Calculated properties

Tm₇P₃S₆ [P3̄1m], gap: HSE06, wavelength: 589, thickness: 500
functional: r2SCAN+rVV10 with independent particles and HSE06's gap, at long wavelengths
long-wavelength refractive index (IPA): 2.81
static birefringence Δn (IPA): 0.124